First-principles data

hexagonal Al<sub>3</sub>CuTi<sub>3</sub>Ge<sub>2</sub> [P-62m] | r2SCAN meta-GGA | ħω_p: 1.11 eV | RMS Fermi velocity: 1.51 ×10⁵ m/s | resistivity–mean free path product (ρλ): 70.1 ×10⁻¹⁶ Ω m² | min. plasma freq.: 1.08 eV | maximum plasma frequency: 1.12 eV | product of resistivity and electron mean free path along the most favourable axis: 69.1 ×10⁻¹⁶ Ω m²
Y5Sc4Pd4 [I4/m] | r2SCAN meta-GGA | absolute value of the nuclear quadrupole coupling constant of palladium: 157 MHz | highest-frequency Pd NQR line: 42.0 MHz